1. GeAsTe (P-3m1, no. 164): vdW-DF3-opt2 mean atomic volume 25.4 A^3/atom
2. Ga3Si5P2 (R3m, no. 160): PBEsol, at 300 K with vibrations finite-temperature volume V at 300 K (DFT-PBEsol, vibrations included) 20.46 A^3/atom
3. TlF (Pbcm): r2SCAN, of the electrons alone, at long wavelengths optical anisotropy Δn 0.055, optical index n 2.110; vs lab value: refractive index = 2.055 (at 589 nm)
4. LiSrP (P-6m2, no. 187): DFT (r2SCAN) maximum phonon frequency ω_max at the Gamma point (no NAC) 426 cm-1, strongest IR peak wavenumber 426 cm-1, strength of the most intense infrared absorption line normalised to the summed strength of all lines 37 %, I_IR of the most intense line 508 km/mol per formula unit, total integrated infrared absorption intensity per unit volume 20.05 km/mol per Å³